At the HSE06 hybrid DFT level, Mo₅Ge₃ (No. 140) (r2SCAN structure) shows a mean Fermi velocity of 4.10 ×10⁵ m/s.
At the harmonic transition-state theory on RPBE//rev-vdW-DF2 level, the transfer of one nitrogen atom from N₂O* to the surface, leaving NO*, on Ru(0001) initially covered with 1.9 EtCp groups/nm² (1.59 nm² cell) shows a log10 of the forward rate constant in s⁻¹ (200 °C) of 11.7, a log10 of the forward rate constant in s⁻¹ (300 °C) of 11.9, a log10 of the forward rate constant in s⁻¹ (400 °C) of 12.1, a log10 of the backward rate constant in s⁻¹ (300 °C, per site at unit coverages) of -11.1 and a log10 of the reaction probability per collision from the gas (300 °C, if the layer doesn't block it) of -4.1.
According to RPBE + harmonic transition-state theory on rescaled r2SCAN geometries and vibrations, Oᵢ diffusion in TiSi₂ (No. 70) (with a the shortest axis and c the longest, in the fastest direction, along [100], under 1 bar of O2, as if the solution stayed dilute and no compound formed) (remark: not checked against measurements; reaching this path from the most stable site may cost more; beyond the dilute limit, so only a formal value) has a log10 of the permeability in atoms/(m s) (100 °C) of 18.6 and a log10 of the permeability in atoms/(m s) (400 °C) of 18.2.
At the r2SCAN+rVV10 level, the ligand transfer F* + Hhfac → hfac* + HF, which hands hfac to a top La atom (originally bonded to 9 F) on LaF₃(0001) slab (1.33 nm² cell) (remark: this method missed its lab check on barriers; includes a rearrangement after desorption; the barrier may be largely the molecule's release from another site; the saddle may be that of another motion) shows an overall barrier (largest rise from any state to a later one, desorption included) of 0.88 eV.
At the r2SCAN meta-GGA level, slip by [001] on (100) in NiGa (Pm-3m) (remark: not checked against measurements) shows a unstable stacking fault energy (relaxed only along the normal) of 804 mJ/m², a fraction of the slip at the energy's maximum (relaxed only along the normal) of 0.5 and a greatest restoring stress (relaxed only along the normal) of 10.82 GPa.
According to transition-state theory on r2SCAN+rVV10, one H2 molecule in Si₃₂C₁₆O₄₈H₃₂ model of organosilicate glass (SiCOH) in which one bridge in four is CH₂ (at one cell's bottleneck, in a ring of 7 Si and 7 O atoms, centred 2.48 Å from the nearest atom of the undisturbed glass, closest contact H to O 2.25 Å) (remark: not checked against measurements; the glass is a bond-switching model; uncertain by an order of magnitude or more; a real film may be far more permeable) has a log10 of the permeability in mol/(m s Pa) (that cell's, dilute gas, 25 °C) of -16.2, a log10 of the permeability in mol/(m s Pa) (that cell's, dilute gas, 200 °C) of -15.0 and a log10 of the permeability in mol/(m s Pa) (that cell's, dilute gas, 400 °C) of -14.4.
According to RPBE, a pair made of a H interstitial and a H interstitial in diamond-cubic Ge (at the measured lattice, charge 0, Cs symmetry, local vibrational mode: the 3rd highest of 4, mainly a rattling of the whole H2 molecule) (remark: the cell may be too small) has a harmonic wavenumber (64-site cell, one k-point) of 699 cm-1.
At the r2SCAN meta-GGA level, an O atom (bonded to 1 In and 2 Ga; 3.72 Å from the defect) at interstitial H (charge -1; as a hydroxyl; nearest metals Zn at 2.5 Å, In at 2.5 Å, In at 2.6 Å, Zn at 2.6 Å and In at 3.6 Å) in low-density a-InGaZnO₄ (ρ = 5.24 g/cm³) (remark: not checked against measurements; a learned potential made the glass; metals trap two of the electrons, and in HSE06 such forms are almost never as stable as charge +1; includes a lasting rearrangement of the glass; without the cell's charged background, about 0.2 eV higher per unit of positive charge; with the core hole its sign may differ) shows an initial-state O 1s binding-energy shift (relative to its element's mean in the defect-free film) of -0.49 eV and an initial-state O 1s binding-energy shift (relative to the same atom without the defect) of 0.11 eV.
At the r2SCAN+rVV10 level, polar orthorhombic (Pca21) HfO2 with Si on 6.25% of the cation sites (clamped to the polar phase's (001) plane at -2% biaxial strain, in its own lowest orientation, one quasi-random Hf30Si2O64 cell) (remark: not checked against measurements) shows an energy relative to the polar Pca21 film of 0.0 meV per formula unit.
According to r2SCAN + a Boltzmann size-effect model, Pt₂MgCa₂ (No. 71) ((011) top surface, current in that plane and perpendicular to [100], single crystal with fully diffuse surfaces) (remark: not checked against measurements; its bulk resistivity comes from a calculation that missed its lab check) has a square-wire resistivity at 295 K (5 nm wide) of 47.4 μΩ cm, a square-wire resistivity at 295 K (10 nm wide) of 29.3 μΩ cm and a square-wire resistivity at 295 K (20 nm wide) of 20.0 μΩ cm.
According to r2SCAN+rVV10//rev-vdW-DF2, NH₃(ads) → NH₂(ads) + H(ads) on MeCp-covered Ir(111) (1.2 MeCp/nm²) (1.61 nm² cell) (remark: not checked against measurements) has a reaction energy (each species adsorbed separately) of 0.31 eV.
At the r2SCAN meta-GGA level, an O atom (bonded to 2 In and 3 Zn; to 1 In and 3 Zn without the defect; 2.94 Å from the defect) at an O vacancy (charge 0; the missing O was bonded to 3 In; nearest metals In at 1.8 Å, In at 1.9 Å, In at 2.3 Å, Zn at 3.1 Å and Zn at 3.2 Å) in non-crystalline In-Zn oxide of metal composition In:Zn = 1:5 (remark: not checked against measurements; a learned potential made the glass; with the core hole its sign may differ) shows an initial-state O 1s binding-energy shift (relative to its element's mean in the defect-free film) of 0.09 eV and an initial-state O 1s binding-energy shift (relative to the same atom without the defect) of 0.15 eV.
According to HSE06 hybrid DFT, In on Mo's site in free-standing monolayer 2H-MoTe2 (remark: such sites, shapes and spins missed their lab check) has a distance from the In atom to its nearest neighbour, Te (charge +1) of 2.85 Å, a Bader charge of the In atom (charge +1) of 0.81 e, a distance from the In atom to its nearest neighbour, Te (charge 0) of 2.90 Å, a Bader charge of the In atom (charge 0) of 0.90 e, a distance from the In atom to its nearest neighbour, Te (charge -1) of 2.89 Å and a Bader charge of the In atom (charge -1) of 0.91 e.
At the ωB97M-V//r2SCAN+rVV10 level, the reaction Al* + 3 F* + 3 CH3OH(g) → Al vacancy + Al(OCH3)3(g) + 3 HF(g) at a top Al atom (originally bonded to 3 F and 3 O) on fluorinated α-Al₂O₃(0001) with 10.2×10¹⁴ F/cm² (in a rebuilt form of the surface, 1.37 nm² cell) (remark: r2SCAN+rVV10 missed its lab check on which materials etch; the starting site has a lower form; the surface has many rebuilt forms, and lower ones may exist) shows an overall reaction energy per atom removed of 6.08 eV.
According to a mean-field microkinetic model on RPBE//rev-vdW-DF2 (worse than guessing on published processes), thermal ALD of CoAl on Al/Co-terminated CoAl(110) from Co(iPr-amd)2, then Al(CH3)3, then H2 (doses: 10 Pa for 2 s then 100 Pa for 10 s then 100 Pa for 10 s, with 5 s purges, iPr-amd: N,N'-diisopropylacetamidinate) (remark: this model missed its lab check; the precursor already loosens a ligand as it lands; the model has no sink for the precursor's carbon, so any that stays limits growth; the precursor may be bound too weakly, as this method favours another spin; no growth of CoAl, with solid C favoured; that may be false, as this functional puts deposition too far uphill; the co-reactant alone keeps depositing its own metal) has a net Al growth per cycle (300 °C) of 0.91 atoms/nm² and a net Co growth per cycle (300 °C) of 0.00 atoms/nm².
At the PBEsol on rescaled r2SCAN geometries level, the Ru-P complex formed by replacing two Cu atoms with one Ru and one P in Cu (No. 225) (108-site supercell, 4.43 Å apart, on lattice sites 4.37 Å apart, sharing 2 host neighbours) (remark: the same calculation in r2SCAN missed its lab check on indium's pairs in Cu and Ag) shows a binding energy (positive if they attract) of 0.060 eV.